Calculations on Mg2Cd5S7 (space group R3m) with MACE-MPA-0+D3(BJ) (machine-learned potential) yield a ΔEf of -0.91 eV atom⁻¹.

Calculations on V₄Ta₂ZrHfGe₄ (space group I4mm) with hybrid DFT (HSE06) yield a ΔEf of -0.66 eV atom⁻¹.

Calculations on Zr₆C₂N (space group P-31m) with DFT (PBEsol) yield a ΔEf of -0.88 eV atom⁻¹.

With DFT (r2SCAN), we obtain for TlBaS₆I (space group P-6m2) a ΔEf of -0.61 eV atom⁻¹.

With DFT (PBEsol), we obtain for WNi₃ intermetallic (space group Pm-3n) a ΔEf of -0.09 eV atom⁻¹.

With DFT (PBEsol), we obtain for hafnium titanium boride (HfTiB₄) (space group P6/mmm) a ΔEf of -1.09 eV atom⁻¹.

With DFT (PBEsol), we obtain for iridium indium oxide (IrInO₄) (space group P2₁/c) a ΔEf of -1.12 eV atom⁻¹.

Calculations on Hf₂ZrAl intermetallic (space group P4/mmm) with DFT (PBEsol) yield a ΔEf of -0.27 eV atom⁻¹.

Calculations on Ba2Pd2TeSe (space group C2/m) with DFT (PBEsol) yield a ΔEf of -1.23 eV atom⁻¹.

With MACE-MPA-0 (machine-learned potential), we obtain for PdLaGeO (space group P4/nmm) (remark: doubtful: it relaxed to a cell whose proportions differ from the given one's by over 8%) a ΔEf of -1.64 eV atom⁻¹.

With PET-OMat-S (machine-learned potential), we obtain for Sr2Ir3Ag (space group R-3m) a ΔEf of -0.18 eV atom⁻¹.

With DFT (PBEsol), we obtain for TiNiCu intermetallic (space group Cmcm) a ΔEf of -0.26 eV atom⁻¹.

With WC, we obtain for gallium aluminum phosphide (GaAl₄P₅) (space group I-4m2) (remark: doubtful: it includes the strain energy of another functional's geometry) a ΔEf of -0.56 eV atom⁻¹.

Calculations on Cu₂BeGeS₄ (space group I-42m) with hybrid DFT (HSE06) yield a ΔEf of -0.60 eV atom⁻¹.

With TPSS, we obtain for niobium cobalt phosphide (NbCoP) (space group P-62m) (remark: doubtful: it includes the strain energy of another functional's geometry) a ΔEf of -0.86 eV atom⁻¹.

With SevenNet-l3i5 (machine-learned potential), we obtain for CuPtSn8 (space group C222) a ΔEf of -0.14 eV atom⁻¹.

With r²SCAN+D3(BJ), we obtain for NbIn₂ intermetallic (space group P4/mmm) a ΔEf of -0.10 eV atom⁻¹.

With DFT (PBEsol), we obtain for Ca₂Ag₅AuGa₄ intermetallic (space group Immm) a ΔEf of -0.32 eV atom⁻¹.

With hybrid DFT (HSE06), we obtain for Cs₂TeO₄ (space group I4/mmm) a ΔEf of -1.31 eV atom⁻¹.

Calculations on Pb2Zn2S3Te (space group R3m) with SevenNet-l3i5 (machine-learned potential) yield a ΔEf of -0.49 eV atom⁻¹.

With MACE-MPA-0 (machine-learned potential), we obtain for Ti₂CoAl₃ intermetallic (space group P4/mmm) a ΔEf of -0.47 eV atom⁻¹.

With hybrid DFT (HSE06), we obtain for BaPdO3 (space group P6322) a ΔEf of -1.48 eV atom⁻¹.

With MS0, we obtain for cesium indium chloride (CsInCl₃) (space group R-3) a ΔEf of -1.57 eV atom⁻¹.

Calculations on Ga₂In₂BN₅ (space group R3m) with hybrid DFT (HSE06) (remark: doubtful: it includes the strain energy of another functional's geometry) yield a ΔEf of -0.04 eV atom⁻¹.

With MACE-MPA-0 (machine-learned potential), we obtain for VNi₅ intermetallic (space group Cmmm) a ΔEf of -0.18 eV atom⁻¹.

Calculations on Sr₃BaBr₄I₄ (space group I4mm) with DFT (PBEsol) yield a ΔEf of -2.12 eV atom⁻¹.

Calculations on CaYAgGa intermetallic (space group F-43m) with OFR2 yield a ΔEf of -0.43 eV atom⁻¹.

With MS1, we obtain for palladium silicide (Pd₂Si) (space group Fm-3m) a ΔEf of -0.63 eV atom⁻¹. Measurements on Pd2Si (P-62m) find a formation enthalpy of -240.2 kJ/mol.

Calculations on platinum tin antimonide (PtSnSb) (space group Pmn2₁) with DFT (PBEsol) yield a ΔEf of -0.47 eV atom⁻¹.

With hybrid DFT (HSE06), we obtain for tungsten gallium silicide (W₂GaSi₃) (space group P4mm) (remark: doubtful: it includes the strain energy of another functional's geometry) a ΔEf of -0.23 eV atom⁻¹.

With DFT (PBEsol), we obtain for MgK₂SiS₄ (space group I-42m) a ΔEf of -1.20 eV atom⁻¹.

With DFT-LDA, we obtain for Ga₅N₄As (space group Imm2) (remark: doubtful: it includes the strain energy of another functional's geometry) a ΔEf of -0.64 eV atom⁻¹.